First-principles data

La2RuGaSb in P4/mmm by PBEsol → mean atomic volume 27 Å³ per atom
wurtzite GaN in P63mc, +1.2% uniaxial strain along [1-100] by SOGGA11 → strain energy per atom 1.334 meV atom⁻¹, uniaxial stress (+ tensile, − compressive) 3.245 GPa
Mg2GaBiO6 in R3, -3% biaxial strain parallel to (10-10) by GW (G0W0 from HSE06) → computed band gap Eg 3.7 eV
ordered CsK0.5Rb0.5PtC2 in Cm, -2% biaxial strain parallel to (010) by HSE06 → lowest zone-center optical phonon frequency (negative if imaginary) 14.64 cm-1
RhGa2 in I4/mcm by r²SCAN (remark: doubtful) → DOS within ~0.2 eV of EF 0.426 states/eV per atom, isotropic shear modulus μ (Hill approximation) 56.04 GPa, isotropic Young's modulus in the Voigt–Reuss–Hill (VRH) scheme 147.6 GPa, Poisson's ratio (Hill) 0.317
Hf3WO8 in Immm, using the Ir3WO8 cell parameters by PBEsol → lowest zone-center optical phonon frequency (negative if imaginary) -158.5 cm-1
InAl2P2Sb in Imm2 by PET-OMat-S+D3(BJ) (machine-learned potential) → mean atomic volume 24 Å³ per atom
ordered KNa0.5Li0.5Te0.75Se0.25 in Fmm2 by AK13 → me* 0.68 m_0
BaSr3Pd in Pm-3m by SCAN+rVV10 → DOS within ~0.2 eV of EF 0.784 states/eV per atom
Ba2TlTaO6 in Fm-3m, -1.6% uniaxial strain along [001] by PET-OMat-S (machine-learned potential) → lowest zone-center optical phonon frequency (negative if imaginary) -98.82 cm-1
ordered Ga0.25Sc0.25In0.5N in Cm, +2% (100) biaxial strain, out-of-plane dimension fixed by MACE-MPA-0 (machine-learned potential) → lowest zone-center optical phonon frequency (negative if imaginary) -43.86 cm-1
FeAlGe in P4/nmm, +4.5% shear, axes [110] and [001] by LAK → DOS within ~0.2 eV of EF 0.482 states/eV per atom
3R-MoS2 in R3m, at 2 GPa by LDA → lowest zone-center optical phonon frequency (negative if imaginary) 295.9 cm-1
Ni2GaSb in P-6m2 by BLYP → heat of formation -0.2 eV atom⁻¹
HfTi2GeC4 in P3m1 by r²SCAN → hole effective mass (harmonic mean over directions) 2.091 m_0
Ca2AuAs in Fm-3m by PET-OMat-S (machine-learned potential) → mean atomic volume 24 Å³ per atom